DFT results

1. AuGaO3 (space group Pmma, No. 51), gap: HSE06, wavelength: 589, thickness: 500: PBE with spin-orbit coupling, by independent particles and with the shift to HSE06's gap high-frequency dielectric constant in the independent-particle approximation with spin-orbit coupling 5.26